Computed values

compound & symmetry & functional & net spin moment [μ_B/atom] \\
\hline
cubic Zn3Ni3Ge4 & Im-3m, cubic & r²SCAN & 0.0 \\
rhombohedral IrSiTe3 & R-3, rhombohedral & HSE06+D3 & 0.0 \\
trigonal Al2Ni2Mg2O9 & P-3c1, trigonal & r²SCAN & 0.0 \\
rhombohedral YSr4N3 & R-3m, rhombohedral & r²SCAN & 0.0 \\